Computed values

PbSiGe$_2$(11$\bar{2}$0) (P3m1), 6.2 Å thick film / DFT-PBEsol / mean nearest-neighbour (NN) spacing 2.506 Å / z$_{max}$ − z$_{min}$ of the slab's atomic positions 4.901 Å / shortest nearest-neighbor distance 2.380 Å
zirconium silicon telluride (ZrSiTe) (P4/nmm), (100) surface, 9.2 Å thick film / DFT-PBEsol / mean nearest-neighbour (NN) spacing 2.719 Å / z$_{max}$ − z$_{min}$ of the slab's atomic positions 7.841 Å / shortest nearest-neighbor distance 2.512 Å
C54 TiSi2 (Fddd), (001) surface, 8.5 Å film / DFT-PBEsol / mean nearest-neighbour (NN) spacing 2.510 Å / z$_{max}$ − z$_{min}$ of the slab's atomic positions 6.412 Å / shortest nearest-neighbor distance 2.487 Å
LaPd$_2$Si$_2$(100) (I4/mmm), 4.3 Å thick film / DFT-PBE / mean nearest-neighbour (NN) spacing 2.530 Å / z$_{max}$ − z$_{min}$ of the slab's atomic positions 2.338 Å / shortest nearest-neighbor distance 2.423 Å
NbIrSi(100) (Pnma), 9.6 Å thick film / DFT-PBEsol / mean nearest-neighbour (NN) spacing 2.469 Å / z$_{max}$ − z$_{min}$ of the slab's atomic positions 9.267 Å / shortest nearest-neighbor distance 2.359 Å
SnGeSeTe(11$\bar{2}$0) (R3m), 8.4 Å thick film / DFT-PBEsol / mean nearest-neighbour (NN) spacing 2.679 Å / z$_{max}$ − z$_{min}$ of the slab's atomic positions 6.448 Å / shortest nearest-neighbor distance 2.584 Å
Ni$_2$Cu(100) (I4/mmm), 4.9 Å thick film / DFT-PBEsol / mean nearest-neighbour (NN) spacing 2.375 Å / z$_{max}$ − z$_{min}$ of the slab's atomic positions 3.595 Å / shortest nearest-neighbor distance 2.340 Å
cesium triiodide (CsI$_3$) (Pnma), (001) surface, 10.5 Å thick film / DFT-PBE / mean nearest-neighbour (NN) spacing 3.189 Å / z$_{max}$ − z$_{min}$ of the slab's atomic positions 10.28 Å / shortest nearest-neighbor distance 2.852 Å
Ni$_3$Cu$_2$(110) (I4/mmm), 7.0 Å thick film / DFT-PBEsol / mean nearest-neighbour (NN) spacing 2.409 Å / z$_{max}$ − z$_{min}$ of the slab's atomic positions 5.258 Å / shortest nearest-neighbor distance 2.369 Å
Heusler LiAg2In (Fm-3m), (110) surface, 4.7 Å film / DFT-PBE / mean nearest-neighbour (NN) spacing 2.831 Å / z$_{max}$ − z$_{min}$ of the slab's atomic positions 2.831 Å / shortest nearest-neighbor distance 2.820 Å
ordered CdS$_{0.5}$Se$_{0.5}$(11$\bar{2}$0) (R$\bar{3}$m), 5.9 Å thick film / DFT-r2SCAN / mean nearest-neighbour (NN) spacing 2.713 Å / z$_{max}$ − z$_{min}$ of the slab's atomic positions 4.037 Å / shortest nearest-neighbor distance 2.665 Å
tantalum tetratelluride (TaTe$_4$) (P4/mcc), (110) surface, 18.4 Å thick film / DFT-PBEsol / mean nearest-neighbour (NN) spacing 2.837 Å / z$_{max}$ − z$_{min}$ of the slab's atomic positions 17.77 Å / shortest nearest-neighbor distance 2.771 Å
ordered CoGe$_{0.5}$Si$_{0.5}$(001) (P2$_1$), 17.8 Å thick film / DFT (LDA) / mean nearest-neighbour (NN) spacing 2.282 Å / z$_{max}$ − z$_{min}$ of the slab's atomic positions 17.15 Å / shortest nearest-neighbor distance 2.183 Å
SrNi$_2$Ge$_2$(101) (I4/mmm), 11.5 Å thick film / DFT-PBEsol / mean nearest-neighbour (NN) spacing 2.447 Å / z$_{max}$ − z$_{min}$ of the slab's atomic positions 10.49 Å / shortest nearest-neighbor distance 2.247 Å
Mn$_2$FeGe(100) (Ama2), 6.2 Å thick film / DFT-PBEsol (remark: doubtful) / mean nearest-neighbour (NN) spacing 2.440 Å / z$_{max}$ − z$_{min}$ of the slab's atomic positions 4.585 Å / shortest nearest-neighbor distance 2.401 Å
PdPb4 (Ccce), (110) surface, 8.8 Å film / DFT-PBEsol / mean nearest-neighbour (NN) spacing 2.783 Å / z$_{max}$ − z$_{min}$ of the slab's atomic positions 7.683 Å / shortest nearest-neighbor distance 2.758 Å